monoclinic CaLa<sub>7</sub>Bi<sub>7</sub>TeO<sub>32</sub> [P2, no. 3] by r²SCAN → density 7.36 g/cm³, energy above competing phases 37 meV/atom, cohesive energy 5.01 eV/atom
monoclinic Tb<sub>4</sub>As<sub>2</sub>Se<sub>3</sub> [Cm, no. 8] by r²SCAN+rVV10 → volume 27.2 Å³ per atom
hexagonal BaPd [P6<sub>3</sub>/mmc, no. 194], (10-12) face by GGA-PBEsol → work function 2.49 eV
HfTa4C5 [I4/m] by r²SCAN → energy of formation -0.78 eV per atom
rhombohedral Bi<sub>2</sub>SnS<sub>4</sub> [R-3m, no. 166], V<sub>Bi</sub><sup>×</sup>, Bi-rich by r²SCAN → defect formation energy 2.05 eV
orthorhombic ScTi<sub>4</sub>N<sub>6</sub> [Cmcm, no. 63], (132) face by r²SCAN → surface energy 1.81 J/m²
RbSrCl3 [R-3, #148] by r²SCAN+U ΔSCF, scaled to measurement → estimated energy of Ce³⁺'s lowest 4f-5d absorption 3.76 eV
tetragonal samarium(III) oxyiodide [P4/nmm, no. 129] by r²SCAN → electronic permittivity by r2SCAN 4.29
LaTh3Al8 [P6/mmm] by r²SCAN → density 6.08 g/cm³, energy above competing phases 7 meV/atom, cohesive energy 4.71 eV/atom, states at Fermi level 0.37 per eV per atom
perovskite-type RbNbO3 [Amm2] by r²SCAN → energy of formation -2.70 eV per atom
ReTcTe4 [P-1] by HSE → computed band gap 0.46 eV
L12 MnNi<sub>3</sub> [Pm-3m, no. 221], elements: metals by r²SCAN → energy of the cheapest swap of two unlike atoms 1.05 eV